Computed values

According to binary-encounter-Bethe (BEB) theory on G0W0 levels//ωB97X-D3(BJ), gaseous NI (name: nitrogen monoiodide) (remark: not checked against measurements) has a ⟨σ_ion v⟩ for Maxwellian electrons at kT_e = 2 eV of 2.1e-16 m³/s, a ⟨σ_ion v⟩ for Maxwellian electrons at kT_e = 3 eV of 1.8e-15 m³/s, a ⟨σ_ion v⟩ for Maxwellian electrons at kT_e = 5 eV of 1.1e-14 m³/s and a ⟨σ_ion v⟩ for Maxwellian electrons at kT_e = 10 eV of 5.3e-14 m³/s.
According to binary-encounter-Bethe (BEB) theory on G0W0 levels//ωB97X-D3(BJ), gaseous BCl2(NHtBu) (name: (tert-butylamino)dichloroborane) (remark: not checked against measurements) has a ⟨σ_ion v⟩ for Maxwellian electrons at kT_e = 2 eV of 3.5e-16 m³/s, a ⟨σ_ion v⟩ for Maxwellian electrons at kT_e = 3 eV of 3.5e-15 m³/s, a ⟨σ_ion v⟩ for Maxwellian electrons at kT_e = 5 eV of 2.6e-14 m³/s and a ⟨σ_ion v⟩ for Maxwellian electrons at kT_e = 10 eV of 1.5e-13 m³/s.
According to binary-encounter-Bethe (BEB) theory on G0W0 levels//ωB97X-D3(BJ), gaseous CoF2 (name: cobalt difluoride) (remark: not checked against measurements) has a ⟨σ_ion v⟩ for Maxwellian electrons at kT_e = 2 eV of 3.5e-17 m³/s, a ⟨σ_ion v⟩ for Maxwellian electrons at kT_e = 3 eV of 4.5e-16 m³/s, a ⟨σ_ion v⟩ for Maxwellian electrons at kT_e = 5 eV of 4.2e-15 m³/s and a ⟨σ_ion v⟩ for Maxwellian electrons at kT_e = 10 eV of 2.8e-14 m³/s.
At the binary-encounter-Bethe (BEB) theory on G0W0 levels//ωB97X-D3(BJ) level, gaseous TaCl4(dmp) (name: tetrachloro(3-dimethylaminopropyl)tantalum) (remark: not checked against measurements) shows a ⟨σ_ion v⟩ for Maxwellian electrons at kT_e = 2 eV of 7.5e-16 m³/s, a ⟨σ_ion v⟩ for Maxwellian electrons at kT_e = 3 eV of 6.8e-15 m³/s, a ⟨σ_ion v⟩ for Maxwellian electrons at kT_e = 5 eV of 4.7e-14 m³/s and a ⟨σ_ion v⟩ for Maxwellian electrons at kT_e = 10 eV of 2.5e-13 m³/s.
According to binary-encounter-Bethe (BEB) theory on G0W0 levels//ωB97X-D3(BJ), gaseous Se(NMe2)2 (name: bis(dimethylamido)selenium) (remark: not checked against measurements) has a ⟨σ_ion v⟩ for Maxwellian electrons at kT_e = 2 eV of 9.6e-16 m³/s, a ⟨σ_ion v⟩ for Maxwellian electrons at kT_e = 3 eV of 6.2e-15 m³/s, a ⟨σ_ion v⟩ for Maxwellian electrons at kT_e = 5 eV of 3.4e-14 m³/s and a ⟨σ_ion v⟩ for Maxwellian electrons at kT_e = 10 eV of 1.6e-13 m³/s.
At the binary-encounter-Bethe (BEB) theory on G0W0 levels//ωB97X-D3(BJ) level, gaseous CrCp(NH2) (name: amido(cyclopentadienyl)chromium) (remark: not checked against measurements) shows a ⟨σ_ion v⟩ for Maxwellian electrons at kT_e = 2 eV of 9.9e-16 m³/s, a ⟨σ_ion v⟩ for Maxwellian electrons at kT_e = 3 eV of 6.1e-15 m³/s, a ⟨σ_ion v⟩ for Maxwellian electrons at kT_e = 5 eV of 3.2e-14 m³/s and a ⟨σ_ion v⟩ for Maxwellian electrons at kT_e = 10 eV of 1.5e-13 m³/s.
At the binary-encounter-Bethe (BEB) theory on G0W0 levels//ωB97X-D3(BJ) level, gaseous Si(OH)(OtBu)3 (name: tris(tert-butoxy)(hydroxy)silane) (remark: not checked against measurements) shows a ⟨σ_ion v⟩ for Maxwellian electrons at kT_e = 2 eV of 6.5e-16 m³/s, a ⟨σ_ion v⟩ for Maxwellian electrons at kT_e = 3 eV of 6.5e-15 m³/s, a ⟨σ_ion v⟩ for Maxwellian electrons at kT_e = 5 eV of 4.9e-14 m³/s and a ⟨σ_ion v⟩ for Maxwellian electrons at kT_e = 10 eV of 2.8e-13 m³/s.
At the binary-encounter-Bethe (BEB) theory on G0W0 levels//ωB97X-D3(BJ) level, gaseous Sc(NMe2)2(OH) (name: bis(dimethylamido)(hydroxo)scandium) (remark: not checked against measurements) shows a ⟨σ_ion v⟩ for Maxwellian electrons at kT_e = 2 eV of 1e-15 m³/s, a ⟨σ_ion v⟩ for Maxwellian electrons at kT_e = 3 eV of 6.6e-15 m³/s, a ⟨σ_ion v⟩ for Maxwellian electrons at kT_e = 5 eV of 3.7e-14 m³/s and a ⟨σ_ion v⟩ for Maxwellian electrons at kT_e = 10 eV of 1.7e-13 m³/s.
According to binary-encounter-Bethe (BEB) theory on G0W0 levels//ωB97X-D3(BJ), gaseous Ru(EtCp)Et(CO) (name: carbonyl(ethyl)(ethylcyclopentadienyl)ruthenium) (remark: not checked against measurements) has a ⟨σ_ion v⟩ for Maxwellian electrons at kT_e = 2 eV of 1.8e-15 m³/s, a ⟨σ_ion v⟩ for Maxwellian electrons at kT_e = 3 eV of 1e-14 m³/s, a ⟨σ_ion v⟩ for Maxwellian electrons at kT_e = 5 eV of 5.6e-14 m³/s and a ⟨σ_ion v⟩ for Maxwellian electrons at kT_e = 10 eV of 2.6e-13 m³/s.
According to binary-encounter-Bethe (BEB) theory on G0W0 levels//ωB97X-D3(BJ), gaseous IrF2(OH) (name: difluoro(hydroxo)iridium) (remark: not checked against measurements) has a ⟨σ_ion v⟩ for Maxwellian electrons at kT_e = 2 eV of 1.6e-16 m³/s, a ⟨σ_ion v⟩ for Maxwellian electrons at kT_e = 3 eV of 1.5e-15 m³/s, a ⟨σ_ion v⟩ for Maxwellian electrons at kT_e = 5 eV of 1.1e-14 m³/s and a ⟨σ_ion v⟩ for Maxwellian electrons at kT_e = 10 eV of 6e-14 m³/s.
At the binary-encounter-Bethe (BEB) theory on G0W0 levels//ωB97X-D3(BJ) level, gaseous Zr(OH)3 (name: trihydroxozirconium) (remark: not checked against measurements) shows a ⟨σ_ion v⟩ for Maxwellian electrons at kT_e = 2 eV of 9.5e-16 m³/s, a ⟨σ_ion v⟩ for Maxwellian electrons at kT_e = 3 eV of 4.6e-15 m³/s, a ⟨σ_ion v⟩ for Maxwellian electrons at kT_e = 5 eV of 2.1e-14 m³/s and a ⟨σ_ion v⟩ for Maxwellian electrons at kT_e = 10 eV of 8.8e-14 m³/s.
At the binary-encounter-Bethe (BEB) theory on G0W0 levels//ωB97X-D3(BJ) level, gaseous Ir(N2) (name: (dinitrogen)iridium) (remark: not checked against measurements) shows a ⟨σ_ion v⟩ for Maxwellian electrons at kT_e = 2 eV of 9.4e-16 m³/s, a ⟨σ_ion v⟩ for Maxwellian electrons at kT_e = 3 eV of 5.3e-15 m³/s, a ⟨σ_ion v⟩ for Maxwellian electrons at kT_e = 5 eV of 2.5e-14 m³/s and a ⟨σ_ion v⟩ for Maxwellian electrons at kT_e = 10 eV of 9.9e-14 m³/s.
At the binary-encounter-Bethe (BEB) theory on G0W0 levels//ωB97X-D3(BJ) level, gaseous Mn(EtCp)2 (name: bis(ethylcyclopentadienyl)manganese) (remark: not checked against measurements; a ground state's spin is unsure) shows a ⟨σ_ion v⟩ for Maxwellian electrons at kT_e = 2 eV of 2.1e-15 m³/s, a ⟨σ_ion v⟩ for Maxwellian electrons at kT_e = 3 eV of 1.2e-14 m³/s, a ⟨σ_ion v⟩ for Maxwellian electrons at kT_e = 5 eV of 6.5e-14 m³/s and a ⟨σ_ion v⟩ for Maxwellian electrons at kT_e = 10 eV of 3e-13 m³/s.
According to binary-encounter-Bethe (BEB) theory on G0W0 levels//ωB97X-D3(BJ), gaseous HfF4(NH3) (name: amminetetrafluorohafnium) (remark: not checked against measurements) has a ⟨σ_ion v⟩ for Maxwellian electrons at kT_e = 2 eV of 4.5e-17 m³/s, a ⟨σ_ion v⟩ for Maxwellian electrons at kT_e = 3 eV of 6.9e-16 m³/s, a ⟨σ_ion v⟩ for Maxwellian electrons at kT_e = 5 eV of 7.2e-15 m³/s and a ⟨σ_ion v⟩ for Maxwellian electrons at kT_e = 10 eV of 5.3e-14 m³/s.
According to binary-encounter-Bethe (BEB) theory on G0W0 levels//ωB97X-D3(BJ), gaseous TiH3 (name: titanium trihydride) (remark: not checked against measurements) has a ⟨σ_ion v⟩ for Maxwellian electrons at kT_e = 2 eV of 2.4e-16 m³/s, a ⟨σ_ion v⟩ for Maxwellian electrons at kT_e = 3 eV of 1.8e-15 m³/s, a ⟨σ_ion v⟩ for Maxwellian electrons at kT_e = 5 eV of 1.1e-14 m³/s and a ⟨σ_ion v⟩ for Maxwellian electrons at kT_e = 10 eV of 4.8e-14 m³/s.
At the binary-encounter-Bethe (BEB) theory on G0W0 levels//ωB97X-D3(BJ) level, gaseous SiF3(hfac) (name: trifluoro(hexafluoroacetylacetonato)silane) (remark: not checked against measurements) shows a ⟨σ_ion v⟩ for Maxwellian electrons at kT_e = 2 eV of 9e-17 m³/s, a ⟨σ_ion v⟩ for Maxwellian electrons at kT_e = 3 eV of 1.2e-15 m³/s, a ⟨σ_ion v⟩ for Maxwellian electrons at kT_e = 5 eV of 1.2e-14 m³/s and a ⟨σ_ion v⟩ for Maxwellian electrons at kT_e = 10 eV of 9.3e-14 m³/s.
According to binary-encounter-Bethe (BEB) theory on G0W0 levels//ωB97X-D3(BJ), gaseous BMe2Cl (name: chlorodimethylborane) (remark: not checked against measurements) has a ⟨σ_ion v⟩ for Maxwellian electrons at kT_e = 2 eV of 1.7e-16 m³/s, a ⟨σ_ion v⟩ for Maxwellian electrons at kT_e = 3 eV of 1.7e-15 m³/s, a ⟨σ_ion v⟩ for Maxwellian electrons at kT_e = 5 eV of 1.4e-14 m³/s and a ⟨σ_ion v⟩ for Maxwellian electrons at kT_e = 10 eV of 7.8e-14 m³/s.
At the binary-encounter-Bethe (BEB) theory on G0W0 levels//ωB97X-D3(BJ) level, gaseous GaH2Et (name: ethyldihydridogallium) (remark: not checked against measurements) shows a ⟨σ_ion v⟩ for Maxwellian electrons at kT_e = 2 eV of 2.4e-16 m³/s, a ⟨σ_ion v⟩ for Maxwellian electrons at kT_e = 3 eV of 2.1e-15 m³/s, a ⟨σ_ion v⟩ for Maxwellian electrons at kT_e = 5 eV of 1.4e-14 m³/s and a ⟨σ_ion v⟩ for Maxwellian electrons at kT_e = 10 eV of 7.2e-14 m³/s.
According to binary-encounter-Bethe (BEB) theory on G0W0 levels//ωB97X-D3(BJ), gaseous ZrH3Cl (name: chlorotrihydridozirconium) (remark: not checked against measurements) has a ⟨σ_ion v⟩ for Maxwellian electrons at kT_e = 2 eV of 2.4e-16 m³/s, a ⟨σ_ion v⟩ for Maxwellian electrons at kT_e = 3 eV of 2.3e-15 m³/s, a ⟨σ_ion v⟩ for Maxwellian electrons at kT_e = 5 eV of 1.5e-14 m³/s and a ⟨σ_ion v⟩ for Maxwellian electrons at kT_e = 10 eV of 7.6e-14 m³/s.
At the binary-encounter-Bethe (BEB) theory on G0W0 levels//ωB97X-D3(BJ) level, gaseous Si(OMe)3(Me-amd) (name: (N,N'-dimethylacetamidinato)trimethoxysilane) (remark: not checked against measurements) shows a ⟨σ_ion v⟩ for Maxwellian electrons at kT_e = 2 eV of 7.9e-16 m³/s, a ⟨σ_ion v⟩ for Maxwellian electrons at kT_e = 3 eV of 6.2e-15 m³/s, a ⟨σ_ion v⟩ for Maxwellian electrons at kT_e = 5 eV of 4e-14 m³/s and a ⟨σ_ion v⟩ for Maxwellian electrons at kT_e = 10 eV of 2.2e-13 m³/s.
According to binary-encounter-Bethe (BEB) theory on Hartree-Fock orbitals with an ωB97M-V threshold, gaseous ZrCl3(OSiH3) (name: trichloro(siloxo)zirconium) (remark: not checked against measurements) has a ⟨σ_ion v⟩ for Maxwellian electrons at kT_e = 2 eV of 2.2e-16 m³/s.
At the binary-encounter-Bethe (BEB) theory on Hartree-Fock orbitals with an ωB97M-V threshold level, gaseous In(hfac) (name: (hexafluoroacetylacetonato)indium) (remark: not checked against measurements) shows a ⟨σ_ion v⟩ for Maxwellian electrons at kT_e = 2 eV of 3.3e-16 m³/s and a ⟨σ_ion v⟩ for Maxwellian electrons at kT_e = 3 eV of 2.5e-15 m³/s.
At the binary-encounter-Bethe (BEB) theory on G0W0 levels//ωB97X-D3(BJ) level, gaseous Ru(allyl)Cl(CO) (name: (allyl)(carbonyl)chlororuthenium) (remark: not checked against measurements) shows a ⟨σ_ion v⟩ for Maxwellian electrons at kT_e = 2 eV of 7.1e-16 m³/s, a ⟨σ_ion v⟩ for Maxwellian electrons at kT_e = 3 eV of 5.1e-15 m³/s, a ⟨σ_ion v⟩ for Maxwellian electrons at kT_e = 5 eV of 3e-14 m³/s and a ⟨σ_ion v⟩ for Maxwellian electrons at kT_e = 10 eV of 1.5e-13 m³/s.
According to binary-encounter-Bethe (BEB) theory on G0W0 levels//ωB97X-D3(BJ), gaseous BMe(OH) (name: hydroxo(methyl)boron) (remark: not checked against measurements) has a ⟨σ_ion v⟩ for Maxwellian electrons at kT_e = 2 eV of 2.9e-16 m³/s, a ⟨σ_ion v⟩ for Maxwellian electrons at kT_e = 3 eV of 1.7e-15 m³/s, a ⟨σ_ion v⟩ for Maxwellian electrons at kT_e = 5 eV of 9.8e-15 m³/s and a ⟨σ_ion v⟩ for Maxwellian electrons at kT_e = 10 eV of 4.9e-14 m³/s.
At the binary-encounter-Bethe (BEB) theory on G0W0 levels//ωB97X-D3(BJ) level, gaseous W(CO)5(N2) (name: pentacarbonyl(dinitrogen)tungsten) (remark: not checked against measurements) shows a ⟨σ_ion v⟩ for Maxwellian electrons at kT_e = 2 eV of 1.1e-15 m³/s, a ⟨σ_ion v⟩ for Maxwellian electrons at kT_e = 3 eV of 6.2e-15 m³/s, a ⟨σ_ion v⟩ for Maxwellian electrons at kT_e = 5 eV of 3.2e-14 m³/s and a ⟨σ_ion v⟩ for Maxwellian electrons at kT_e = 10 eV of 1.6e-13 m³/s.
At the binary-encounter-Bethe (BEB) theory on G0W0 levels//ωB97X-D3(BJ) level, gaseous S(OiPr)2 (name: diisopropoxosulfur) (remark: not checked against measurements) shows a ⟨σ_ion v⟩ for Maxwellian electrons at kT_e = 2 eV of 5.6e-16 m³/s, a ⟨σ_ion v⟩ for Maxwellian electrons at kT_e = 3 eV of 4.5e-15 m³/s, a ⟨σ_ion v⟩ for Maxwellian electrons at kT_e = 5 eV of 3e-14 m³/s and a ⟨σ_ion v⟩ for Maxwellian electrons at kT_e = 10 eV of 1.6e-13 m³/s.
At the binary-encounter-Bethe (BEB) theory on G0W0 levels//ωB97X-D3(BJ) level, gaseous Y(MeCp)2 (name: bis(methylcyclopentadienyl)yttrium) (remark: not checked against measurements) shows a ⟨σ_ion v⟩ for Maxwellian electrons at kT_e = 2 eV of 5.5e-15 m³/s, a ⟨σ_ion v⟩ for Maxwellian electrons at kT_e = 3 eV of 2.1e-14 m³/s, a ⟨σ_ion v⟩ for Maxwellian electrons at kT_e = 5 eV of 8.1e-14 m³/s and a ⟨σ_ion v⟩ for Maxwellian electrons at kT_e = 10 eV of 3.1e-13 m³/s.
According to binary-encounter-Bethe (BEB) theory on G0W0 levels//ωB97X-D3(BJ), gaseous Ir(allyl)2 (name: bis(allyl)iridium) (remark: not checked against measurements) has a ⟨σ_ion v⟩ for Maxwellian electrons at kT_e = 2 eV of 1.5e-15 m³/s, a ⟨σ_ion v⟩ for Maxwellian electrons at kT_e = 3 eV of 9e-15 m³/s, a ⟨σ_ion v⟩ for Maxwellian electrons at kT_e = 5 eV of 4.6e-14 m³/s and a ⟨σ_ion v⟩ for Maxwellian electrons at kT_e = 10 eV of 2e-13 m³/s.
According to binary-encounter-Bethe (BEB) theory on G0W0 levels//ωB97X-D3(BJ), gaseous ZrCl3(OEt) (name: trichloro(ethoxo)zirconium) (remark: not checked against measurements) has a ⟨σ_ion v⟩ for Maxwellian electrons at kT_e = 2 eV of 3.4e-16 m³/s, a ⟨σ_ion v⟩ for Maxwellian electrons at kT_e = 3 eV of 3.5e-15 m³/s, a ⟨σ_ion v⟩ for Maxwellian electrons at kT_e = 5 eV of 2.6e-14 m³/s and a ⟨σ_ion v⟩ for Maxwellian electrons at kT_e = 10 eV of 1.5e-13 m³/s.
According to binary-encounter-Bethe (BEB) theory on G0W0 levels//ωB97X-D3(BJ), gaseous Mo(iPrCp)H2 (name: dihydrido(isopropylcyclopentadienyl)molybdenum) (remark: not checked against measurements) has a ⟨σ_ion v⟩ for Maxwellian electrons at kT_e = 2 eV of 1.3e-15 m³/s, a ⟨σ_ion v⟩ for Maxwellian electrons at kT_e = 3 eV of 8.3e-15 m³/s, a ⟨σ_ion v⟩ for Maxwellian electrons at kT_e = 5 eV of 4.6e-14 m³/s and a ⟨σ_ion v⟩ for Maxwellian electrons at kT_e = 10 eV of 2.1e-13 m³/s.
At the binary-encounter-Bethe (BEB) theory on G0W0 levels//ωB97X-D3(BJ) level, gaseous SnCl2(OH)2 (name: dichlorodihydroxotin) (remark: not checked against measurements) shows a ⟨σ_ion v⟩ for Maxwellian electrons at kT_e = 2 eV of 1.6e-16 m³/s, a ⟨σ_ion v⟩ for Maxwellian electrons at kT_e = 3 eV of 1.8e-15 m³/s, a ⟨σ_ion v⟩ for Maxwellian electrons at kT_e = 5 eV of 1.5e-14 m³/s and a ⟨σ_ion v⟩ for Maxwellian electrons at kT_e = 10 eV of 8.5e-14 m³/s.
According to binary-encounter-Bethe (BEB) theory on G0W0 levels//ωB97X-D3(BJ), gaseous FeCp(SiH3)(CO) (name: carbonyl(cyclopentadienyl)(silyl)iron) (remark: not checked against measurements) has a ⟨σ_ion v⟩ for Maxwellian electrons at kT_e = 2 eV of 8.2e-16 m³/s, a ⟨σ_ion v⟩ for Maxwellian electrons at kT_e = 3 eV of 5.6e-15 m³/s, a ⟨σ_ion v⟩ for Maxwellian electrons at kT_e = 5 eV of 3.2e-14 m³/s and a ⟨σ_ion v⟩ for Maxwellian electrons at kT_e = 10 eV of 1.6e-13 m³/s.